Calculated properties

Calculations on monoclinic Rb3BAs2 (C2/c) with HSEsol yield a magnetic moment per atom of 0.00 Bohr magnetons per atom.

Calculations on monoclinic Ta2LuTlO8 (P2) with DFT (r2SCAN) yield a cell volume per atom of 12.6 Å3/atom.

With PBEsol+DMFT at 600 K with a fixed double counting, paramagnetic, we obtain for orthorhombic MnHoC2 (Amm2) (double counting: fixed, kelvin: 600) (remark: 4f levels left out; 4f moments left out) a DMFT spectral gap in the paramagnetic state of 0.0 eV, a long-lived local magnetic moment (DMFT) of 1.7 μB and an instantaneous on-site magnetic moment m_inst (DMFT) of 2.47 μB.

With DFT (r2SCAN), we obtain for monoclinic CoLiF4 (Cc) a magnetic moment per atom of 0.00 Bohr magnetons per atom.

With DFT (r2SCAN), we obtain for tetragonal Cu3SmBa2O6 (P4/mmm) a cell volume per atom of 14.9 Å3/atom.

Calculations on rhombohedral Ho2CaTe4 (R-3m) with DFT-PBE yield a formation enthalpy of -1.43 eV atom⁻¹.

With r²SCAN+rVV10, we obtain for orthorhombic VCsH3 (Ama2) a spin polarisation of the current along its most favourable direction of 0.0 %, a maximum altermagnetic splitting ΔE_max of 0.00 eV, an average altermagnetic (AM) splitting of opposite-spin bands of 0.000 eV and an energy gain of the most stable altermagnetic configuration over the lowest non-altermagnetic one of -82.9 meV per magnetic atom.

Calculations on orthorhombic HfCuTlTe3 (Cmcm) with r²SCAN+rVV10 yield a D_calc of 8.28 g/cm3, a decomposition energy ΔE_d (compound minus competing phases) of -6 meV per atom and a cohesive energy (E_coh) of 4.07 eV atom⁻¹.

With DFT (r2SCAN), we obtain for Y2ScPt3 (Pnma) a formation enthalpy of -1.31 eV atom⁻¹.

Calculations on orthorhombic Cu6NaRbS4 (Cmcm) with DFT (r2SCAN) yield a cell volume per atom of 17.4 Å3/atom.

With DFT (r2SCAN), we obtain for LuF3 (P63/m) a magnetic moment per atom of 0.00 Bohr magnetons per atom.

With DFT (r2SCAN), we obtain for tetragonal Al2Hg2Ca (I4/mmm) a theoretical E_g of 0.00 eV.

With DFT (r2SCAN), we obtain for tetragonal Pb2LiF5 (I41/a) a theoretical E_g of 4.50 eV.

With DFT (r2SCAN), we obtain for orthorhombic TiScSi2 (Amm2) a magnetic moment per atom of 0.00 Bohr magnetons per atom.

With LAK, we obtain for hexagonal BaKP (P63/mmc) a magnetic moment per atom of 0.00 Bohr magnetons per atom.

With DFT-PBE, we obtain for Sr2Bi2O2Se3 (C2/m) a D_calc of 6.27 g/cm3, a decomposition energy ΔE_d (compound minus competing phases) of -54 meV per atom and a cohesive energy (E_coh) of 4.01 eV atom⁻¹.